DFT results

* åkermanite (dicalcium magnesium disilicate), Cu_Mg, site fraction 1/4: MACE-MPA-0 (machine-learned potential) substitution energy 4.96 eV
* stannite-type CZTS, Rh_Zn, site fraction 1/4: DFT (LDA) theoretical gap between filled and empty levels 0.000 eV
* Zr3Rh2AuAl3 [P-62m], (10-10) surface, 18.8 Å film: DFT (r2SCAN) mean distance to the nearest neighbour 2.668 Å, distance between the film's outermost nuclei 17.31 Å, shortest distance between two atoms 2.580 Å
* MnPd5As (manganese palladium arsenide) [#123], V_Pd[0] (11-fold site), 28-atom simulation cell: DFT-PBEsol density of states within about 0.4 eV of the Fermi level 0.359 states/eV per atom, spin polarisation near the Fermi level 31.53 %, net spin moment of the cell 17.72 μB, largest spin moment on one atom 4.049 μB
* WMoS3Se, neutral S vacancy (site 3 of 3) in a sheet, 36-atom cell: HSE12 (remark: doubtful) ionization potential 6.36 eV
* Hf3Ti2TaN6 [C2/m]: PET-MAD-S 1.6 (machine-learned potential) bulk modulus 239 GPa
* intermetallic Rh5Pd [#123]: MACE-MPA-0 (machine-learned potential) volume 14.3 Å³ per atom
* SrIn2I4 (strontium indium iodide) [#12], (100) surface, 6.1 Å slab: PBEsol+D3(BJ) theoretical smallest direct gap 2.675 eV
* intermetallic Ca2MgPd2 [#71], (100) surface, 8.6 Å slab: hybrid DFT (HSE06) density of states within about 0.2 eV of the Fermi level 0.396 states/eV per atom
* CsSnS3 (cesium tin sulfide), film with its surfaces parallel to the (110) planes, roughly 7 angstroms thick: TM ionization potential 5.13 eV
* Zr2Ti3RuN6 (zirconium titanium ruthenium nitride) [#12], (010) surface, 13.8 Å slab: vdW-DF-C09 (remark: doubtful: it includes the strain energy of another functional's geometry) surface energy 2.90 J/m²
* W2Mo7Pt3 [Pm]: r2SCAN+SOC density of states within about 0.4 eV of the Fermi level 0.789 states/eV per atom